Formula & Space group & System & Method & Remark & Result \\
\hline
(010) ScAu₅ surface & C2/m, no. 12 & 8.1 Å film & DFT-r2SCAN & - & work function 4.5 eV \\
LaRh₂Si₂N & I4/mmm, no. 139 & O_N, 1 in 5 & DFT-r2SCAN & - & lattice constant a 4.037 Å; lattice constant c 11.69 Å; mean distance from the doped site to its 2 nearest neighbours 1.748 Å; change in volume per atom 0.167 % \\
Cs₂VCl₄Br₂ & I4/mmm, no. 139 & Rb_Cs, 1 in 8 & r²SCAN+D3(BJ) & - & density of states within about 0.4 eV of the Fermi level 0.163 states/eV per atom; spin polarisation near the Fermi level 98.23 %; net spin moment of the cell 4 μB; largest spin moment on one atom 1.006 μB \\
Tl2HgSiTe4 & I-42m & - & DFT-HSE06 & - & electron effective mass 0.16 m_e \\
TaPd₆Bi & P4/mmm, no. 123 & neutral V_Pd (next to 8 Pd and 4 Ta), 32-atom cell, from the pure elements & DFT-r2SCAN & - & formation energy 1.8 eV \\
Zr4CuSe4S4 & F-43m & (001) surface, 15.6 Å film & DFT-HSE06 & doubtful: it includes the strain energy of another functional's geometry & surface energy 0.4 J/m2 \\
BeCdZn2S4 & R3m & neutral Cu interstitial, 32-atom cell & DFT-r2SCAN & doubtful & net spin moment of the cell 0.259 μB; largest spin moment on one atom 0.025 μB \\
CrMoCN & P-3m1 & (11-20) surface, 5.5 Å film & DFT-r2SCAN & doubtful & density of states within about 0.2 eV of the Fermi level 0.459 states/eV per atom; spin polarisation near the Fermi level 18.80 % \\